crystal  symmetry  system  theory  remark  result
As₂Pd₈Pt  P-1, #2  neutral vacant Pd site (Vac_{Pd}) (next to 2 As), supercell of 33 atoms  hybrid DFT (HSE06)  -  density of states within about 0.4 eV of the Fermi energy 0.479 states/eV per atom
OSZn₂  I-42d, #122  (110) face, 7.0 Å slab  hybrid DFT (HSE06)  -  calculated minimum direct band gap 2.987 eV
Co₃CuS₈  R-3, #148  Te at the S position (Te_{S}) (next to 3 Co and 1 S), 1/16 substitution  MS-B86bl  doubtful: it includes the strain energy of another functional's geometry  substitution energy E_sub 0.4 eV
C₂Nb₂V  -  (001) slab, approximately 11 Å thick, indexed in the ordered unit cell, with W on the outermost V sites  DFT (r2SCAN)  -  E_vac − E_F 3.5 eV
wurtzite-derived zinc silicon nitride  -  Fe at the Si position (Fe_{Si}), 12.5% Fe doping  hybrid DFT (HSE06)  -  calculated largest energy gap near the Fermi level 1.970 eV; calculated occupied-unoccupied gap 0.908 eV; cell spin magnetic moment 4 Bohr magnetons; max. atomic spin moment m_s 3.511 Bohr magnetons
CdSiPAs  Cc  -  DFT (r2SCAN)  -  hole effective mass m_h* harmonically averaged over directions 0.223 mₑ
ordered AlTe₀.₂₅S₀.₇₅  Pm-3m, #221  -  PET-OMat-S (machine-learned potential)  -  isotropic shear modulus μ (Hill approximation) 27.58 GPa; polycrystalline Young's modulus (Hill) 72.99 GPa; max. Γ phonon freq. (computed cell) 331.5 cm-1; Poisson's ratio (Voigt–Reuss–Hill average) 0.323; v_L (polycrystal) 5.515 km s⁻¹; shear sound speed (polycrystalline) 2.817 km s⁻¹
As₄GaIn₆P₃  R3m, #160  -  DFT (r2SCAN)  -  length of lattice vector a 4.215 Å; c-axis lattice parameter 72.30 Å
TaTi  Cmmm, #65  (100) face, 9.3 Å slab  DFT (PBEsol)  -  E_vac − E_F 4.7 eV
CoSiTa  Pnma, #62  Ti at the Ta position (Ti_{Ta}), 1/8 substitution  hybrid DFT (HSE06)  -  density of states within about 0.4 eV of the Fermi energy 0.242 states/eV per atom
Sn₂Ta  I4/mcm, #140  (101) face, 8.6 Å slab  rVV10  -  E_vac − E_F 4.5 eV
Sr4IrPd  C2/c  -  MS-B86bl  -  density of states within about 0.4 eV of the Fermi energy 0.494 states/eV per atom